According to PBEsol, the band of the antisymmetric Si-O stretch of O bonded to two Si (one mode per cell) at the reacting site after the step O-H* + SiMe3(OMe) → O-SiMe2(OMe)* + CH4 on OH-terminated amorphous SiO2 (4.1 OH nm⁻²) (1.5 nm² supercell) (remark: not checked against measurements; one small patch, and a learned potential made the glass; the product may have lower forms) has an IR band intensity per simulation cell (electric field along the surface normal) of 280 km/mol.